Calculated properties

## LaSeO3F (space group P21/m), (010) surface, 3.7 Å film
HSE results
average nearest-neighbor distance ⟨dNN⟩: 1.914 Å
height difference between the highest and lowest nuclei in the film: 2.507 Å
shortest interatomic distance d_min: 1.694 Å

## GaSc₃O, (110) film, about 13 Å thick, orientation given in the ordered crystal's axes, with bismuth in place of the outermost scandium
GGA-PBEsol results
average nearest-neighbor distance ⟨dNN⟩: 2.330 Å
geometric thickness (center to center of the outermost atoms): 12.52 Å
nearest-neighbor distance between a substituted site and the rest of the film: 2.819 Å

## Zr5Fe4Co (space group P4/mmm), (110) surface, 4.4 Å film
r²SCAN results
average nearest-neighbor distance ⟨dNN⟩: 2.528 Å
height difference between the highest and lowest nuclei in the film: 2.573 Å
shortest interatomic distance d_min: 2.512 Å

## monoclinic ZrTl₄Te₄ (space group C2/m), (110) surface, t_film = 8.1 Å
HSE results
average nearest-neighbor distance ⟨dNN⟩: 2.944 Å
height difference between the highest and lowest nuclei in the film: 6.998 Å
shortest interatomic distance d_min: 2.747 Å

## tetragonal Cu₂MoTi₅ (space group I4/mmm), (100) surface, t_film = 6.7 Å
r²SCAN results
average nearest-neighbor distance ⟨dNN⟩: 2.618 Å
height difference between the highest and lowest nuclei in the film: 4.643 Å
shortest interatomic distance d_min: 2.572 Å

## Mg4In5Ga, (001) film, about 14 Å thick (on the ordered crystal's own axes), with Pb for the outermost In
GGA-PBEsol results
average nearest-neighbor distance ⟨dNN⟩: 3.019 Å
geometric thickness (center to center of the outermost atoms): 12.24 Å
nearest-neighbor distance between a substituted site and the rest of the film: 3.063 Å

## rhombohedral Hf₂MgC (space group R-3m), (11-20) surface, t_film = 4.9 Å
r²SCAN results
average nearest-neighbor distance ⟨dNN⟩: 2.390 Å
height difference between the highest and lowest nuclei in the film: 3.088 Å
shortest interatomic distance d_min: 2.122 Å

## orthorhombic Ga₅N₂P₂As (space group Imm2), (100) surface, t_film = 3.6 Å
HSE results
average nearest-neighbor distance ⟨dNN⟩: 2.083 Å
height difference between the highest and lowest nuclei in the film: 7.067 Å
shortest interatomic distance d_min: 1.844 Å

## tetragonal CdBeO₂ (space group I-42d), (110) surface, t_film = 6.5 Å
HSE results
average nearest-neighbor distance ⟨dNN⟩: 1.718 Å
height difference between the highest and lowest nuclei in the film: 5.394 Å
shortest interatomic distance d_min: 1.532 Å

## tetragonal Pd₂Ta (space group I4/mmm), (001) surface, t_film = 4.2 Å
r²SCAN results
average nearest-neighbor distance ⟨dNN⟩: 2.769 Å
height difference between the highest and lowest nuclei in the film: 2.855 Å
shortest interatomic distance d_min: 2.769 Å

## ZnAgPtSc, (110) film, thickness ≈ 9 Å, Au substituted for the outermost Ag
GGA-PBEsol results
average nearest-neighbor distance ⟨dNN⟩: 2.622 Å
geometric thickness (center to center of the outermost atoms): 7.926 Å
nearest-neighbor distance between a substituted site and the rest of the film: 2.665 Å

## hexagonal NbScN₂ (space group P6₃/mmc), (11-20) surface, t_film = 6.1 Å
r²SCAN results
average nearest-neighbor distance ⟨dNN⟩: 2.070 Å
height difference between the highest and lowest nuclei in the film: 4.571 Å
shortest interatomic distance d_min: 1.952 Å

## PbSnSe2 (space group P4/nmm), (100) surface, 6.5 Å film
GGA-PBEsol results
average nearest-neighbor distance ⟨dNN⟩: 2.710 Å
height difference between the highest and lowest nuclei in the film: 4.166 Å
shortest interatomic distance d_min: 2.556 Å

## tetragonal AlB₂P₂As (space group I-4m2), (100) surface, t_film = 3.4 Å
r²SCAN results
average nearest-neighbor distance ⟨dNN⟩: 1.980 Å
height difference between the highest and lowest nuclei in the film: 5.550 Å
shortest interatomic distance d_min: 1.904 Å

## AcOCl (space group P4/nmm), (100) surface, 8.4 Å film
HSE results
average nearest-neighbor distance ⟨dNN⟩: 2.620 Å
height difference between the highest and lowest nuclei in the film: 6.438 Å
shortest interatomic distance d_min: 2.343 Å

## A-Gd₂O₃, (0001) surface, t_film = 11.7 Å
GGA-PBEsol results
average nearest-neighbor distance ⟨dNN⟩: 2.300 Å
height difference between the highest and lowest nuclei in the film: 10.01 Å
shortest interatomic distance d_min: 2.229 Å

## B₄CO₄, (110) film, about 12 Å thick, orientation given in the ordered crystal's axes, with sulfur in place of the outermost oxygen
GGA-PBEsol results
average nearest-neighbor distance ⟨dNN⟩: 1.514 Å
geometric thickness (center to center of the outermost atoms): 12.35 Å
nearest-neighbor distance between a substituted site and the rest of the film: 1.803 Å

## orthorhombic PtTiSi₂ (space group Pmn2₁), (010) surface, t_film = 5.6 Å
r²SCAN results
average nearest-neighbor distance ⟨dNN⟩: 2.467 Å
height difference between the highest and lowest nuclei in the film: 4.402 Å
shortest interatomic distance d_min: 2.372 Å

## PdAuIn4 (space group P4/mmm), (101) surface, 14.9 Å film
r²SCAN results
average nearest-neighbor distance ⟨dNN⟩: 2.771 Å
height difference between the highest and lowest nuclei in the film: 13.09 Å
shortest interatomic distance d_min: 2.733 Å

## WO3 (space group P4/nmm)
r²SCAN results
remark: doubtful: two programs disagree under PBEsol
average nearest-neighbor distance ⟨dNN⟩: 1.829 Å

## LaPdCuSn2 (space group P21/m), (100) surface, 9.1 Å film
r²SCAN results
average nearest-neighbor distance ⟨dNN⟩: 2.726 Å
height difference between the highest and lowest nuclei in the film: 7.376 Å
shortest interatomic distance d_min: 2.580 Å

## MgZn3Te4 (space group P3m1), (11-20) surface, 10.8 Å film
HSE results
average nearest-neighbor distance ⟨dNN⟩: 2.640 Å
height difference between the highest and lowest nuclei in the film: 9.483 Å
shortest interatomic distance d_min: 2.576 Å

## cubic NpB₁₂ (space group Fm-3m), (001) surface, t_film = 11.1 Å
GGA-PBEsol results
average nearest-neighbor distance ⟨dNN⟩: 1.752 Å
height difference between the highest and lowest nuclei in the film: 9.646 Å
shortest interatomic distance d_min: 1.629 Å

## monoclinic Al₃BNP₃ (space group Cm), (010) surface, t_film = 5.2 Å
HSE results
average nearest-neighbor distance ⟨dNN⟩: 1.941 Å
height difference between the highest and lowest nuclei in the film: 4.339 Å
shortest interatomic distance d_min: 1.411 Å

## Cu₂NiTi, (010) film, about 8 Å thick, orientation given in the ordered crystal's axes, with platinum in place of the outermost copper
GGA-PBEsol results
remark: doubtful: the cells may differ in a second way, such as a distortion that only some of them made, so their differences needn't come from the stated change
average nearest-neighbor distance ⟨dNN⟩: 2.473 Å
geometric thickness (center to center of the outermost atoms): 6.168 Å
nearest-neighbor distance between a substituted site and the rest of the film: 2.500 Å

## Bi₂Pd₄Sr, (001) film, about 11 Å thick, orientation given in the ordered crystal's axes, with arsenic in place of the outermost bismuth
GGA-PBEsol results
average nearest-neighbor distance ⟨dNN⟩: 2.666 Å
geometric thickness (center to center of the outermost atoms): 8.971 Å
nearest-neighbor distance between a substituted site and the rest of the film: 2.511 Å

## orthorhombic Sc₃Se₂S (space group Immm), (001) surface, t_film = 11.4 Å
r²SCAN results
average nearest-neighbor distance ⟨dNN⟩: 2.591 Å
height difference between the highest and lowest nuclei in the film: 9.842 Å
shortest interatomic distance d_min: 2.465 Å

## monoclinic Zr₅ScN₆ (space group C2/m), (010) surface, t_film = 4.8 Å
r²SCAN results
average nearest-neighbor distance ⟨dNN⟩: 2.216 Å
height difference between the highest and lowest nuclei in the film: 3.078 Å
shortest interatomic distance d_min: 2.203 Å

## Ra2Si (space group Fm-3m), (311) surface, 9.7 Å film
r²SCAN results
average nearest-neighbor distance ⟨dNN⟩: 3.364 Å
height difference between the highest and lowest nuclei in the film: 8.863 Å
shortest interatomic distance d_min: 3.247 Å

## Mo₄Ta₃, (001) film, ~11 Å thick ({100} of the parent cubic lattice), outermost Mo replaced by W
GGA-PBEsol results
average nearest-neighbor distance ⟨dNN⟩: 2.718 Å
geometric thickness (center to center of the outermost atoms): 9.393 Å
nearest-neighbor distance between a substituted site and the rest of the film: 2.684 Å

## tetragonal FeZr₂Si₂ (space group P4/mbm), (100) surface, t_film = 9.2 Å
r²SCAN results
average nearest-neighbor distance ⟨dNN⟩: 2.475 Å
height difference between the highest and lowest nuclei in the film: 8.297 Å
shortest interatomic distance d_min: 2.277 Å

## TaRh2Ga (space group P4/mmm), (110) surface, 4.1 Å film
r²SCAN results
average nearest-neighbor distance ⟨dNN⟩: 2.622 Å
height difference between the highest and lowest nuclei in the film: 2.212 Å
shortest interatomic distance d_min: 2.595 Å